Simulation summary

Ga2NP (R3m)
functional: r2SCAN
remark: without LO-TO splitting
highest zone-center phonon: 640 cm-1

Ba2Ag2SeTeF2 (P4mm)
functional: optB88-vdW
hole mass (harmonic mean over directions): 0.546 m_e

orthorhombic BaSi2 (Pnma), +1.6% biaxial strain in the (010) plane, other dimensions held
functional: evGW@r2SCAN
calculated band gap: 1.64 eV
observed: unstrained BaSi2 (orthorhombic BaSi2 type, Pnma): band gap 1.3 eV (300 K, indirect)

InAlPAs (R3m), +2% biaxial strain in the (0001) plane
functional: PBEsol+D3(BJ)
energy relative to the unstrained cell: 8.766 meV/atom
mean in-plane stress, positive in tension: 2.928 GPa